Calculated properties

Within PBEsol, ScNbB2 (space group Amm2) is found to have a calculated Eg of 0.00 eV.

Within r2SCAN, Li₄IrN₂ (space group No. 194) is found to have a logarithmic average phonon frequency ω_log of 28.5 meV and a r2SCAN product λ⟨ω²⟩ of EPC constant and mean square phonon frequency of 279 meV².